{"formula": "SnWO4 (tin(II) tungstate)", "sg": "Pnna, #52", "xc": "AMSET without the carriers' screening of phonons (r2SCAN's bands fitted to HSE06's, with spin-orbit coupling)", "POP share of the total electron scattering rate at 900 K (pure crystal) [%]": 89, "best-to-worst-axis S²σ ratio at 900 K from AMSET, at the electron concentration that maximizes the best-axis S²σ": 49.9, "AMSET power factor at 900 K and optimal electron doping along the most favourable axis [μW/(cm K²)]": 6.2, "electrical conductivity at an electron concentration of 10¹⁹ cm⁻³ and 900 K (AMSET) [S/cm]": 2, "AMSET-calculated mobility at 900 K for an electron concentration of 10¹⁹ cm⁻³ [cm2/V·s]": 1}